Computed values

compound; symmetry; theory; result
Ca2RuGa3; P63/mmc; DFT-r2SCAN; "permittivity at 633 nm (ε1) 7.0; permittivity at 633 nm (ε2) 21"
Ca2RuSn2; C2/m; DFT-r2SCAN; "unscreened plasma energy of free electrons 2.38 eV; least unscreened plasma energy over polarisations 1.75 eV; lowest plasmon 13.44 eV; sunlight absorbed by an opaque piece 51 %; daylight through a 10 nm film 33 %; width of hyperbolic range 0.00 eV"
potassium nickel palladium bromide KNiPdBr₆; C2; r2SCAN+U+rVV10; "hole mass (along a) 1.7 m_e; hole mass (along b) 7.0 m_e"
C34H28Cl4Cu2N2O8; P-1; r2SCAN+rVV10; "electrons per atom (filled shells, C 2p) 2.7; band centre from the valence band top (filled shells, C 2p) -5.33 eV; electrons per atom (filled shells, O 2p) 4.7; band centre from the valence band top (filled shells, O 2p) -4.32 eV; electrons per atom (filled shells, Cl 3p) 5.0; band centre from the valence band top (filled shells, Cl 3p) -3.73 eV"
thallium cadmium chloride Tl₆CdCl₈; Fm3̄m; r2SCAN+rVV10; mean electron mass 0.34 electron masses
La₃Ir₄Ga₇ intermetallic; C2/m; DFT-r2SCAN; "interband ε2 (3 eV) 13; interband ε2 (5 eV) 8.9"
Ti₇Al₆ intermetallic; R3̄m; DFT-r2SCAN; "resistivity times mean free path along worst axis 45.9 ×10⁻¹⁶ Ω m²; spin polarisation of current -8 %"
Ca₅MgZn₄ intermetallic; P4/mmm; DFT-r2SCAN; resistivity times mean free path along worst axis 13.5 ×10⁻¹⁶ Ω m²
lanthanum copper cobalt oxide LaCu₃Co₄O₁₂; Im3̄; r2SCAN+U; "electrons per atom (filled shells, Co 3d) 7.1; band centre from the valence band top (filled shells, Co 3d) -2.78 eV; electrons per atom (filled shells, O 2p) 4.9; band centre from the valence band top (filled shells, O 2p) -3.23 eV"
HfNi4Al; F-43m; DFT-r2SCAN; "interband ε2 (0.5 eV) 117; interband ε2 (0.75 eV) 49; interband ε2 (1 eV) 45; interband ε2 (1.25 eV) 36; interband ε2 (1.5 eV) 24; interband ε2 (2 eV) 19"
Nb7O13; P-1; DFT-r2SCAN; states at the Fermi level 0.13 per eV per atom
zirconium tin telluride Zr₆SnTe; Pm3̄; DFT-r2SCAN; "plasma frequency 3.63 eV; rms Fermi velocity 3.18 ×10⁵ m/s; resistivity times mean free path 12.8 ×10⁻¹⁶ Ω m²"